Computed values

* fluorinated monoclinic ZrO2(-111), with 18.0 F per nm², reaction ZrBr2* + F* + HBr(g) → ZrBr3* + HF(g) at a top Zr atom (originally bonded to 6 F; already out on the surface, 6.4 Å from its lattice site), in a rebuilt form of the surface, 1.33 nm² cell: ωB97M-V//r2SCAN+rVV10 (remark: not checked against measurements; the surface has many rebuilt forms, and lower ones may exist; the surface is metastable, as it has a lower form) ΔE of ligand uptake 0.27 eV
* fluorinated α-Al2O3 (0001) surface with an F coverage of 10.2 nm⁻², reaction Al(acnac)* + F* + Hacnac(g) → Al(acnac)2* + HF(g) (acnac = 4-iminopent-2-en-2-olate) at a top Al atom (originally bonded to 3 F and 3 O), rebuilt surface structure, A_cell = 1.37 nm²: r2SCAN+rVV10 (remark: not checked against measurements; the surface has many rebuilt forms, and lower ones may exist) ΔE of ligand uptake -0.47 eV